DFT results

crystal, space group, theory, net magnetic moment [μB/atom]
FeRu₄Al₅, P4/mmm, DFT (r2SCAN), 0.00
Ti₂V₂Mo, C2/m, DFT (r2SCAN), 0.00